First-principles data

- SrZrCu₁₀ (Pmmm, No. 47), neutral Vac_Cu (site 4 of 5), supercell size: 24 atoms: r2SCAN density of states within about 0.4 eV of the Fermi level 0.531 states/eV per atom
- Co₂Pt₃Ni₄ (C2/m, No. 12): PBEsol longitudinal speed of sound in a polycrystal 5.216 km/s, transverse speed of sound in a polycrystal 2.741 km/s, elastic Debye temperature 397.5 K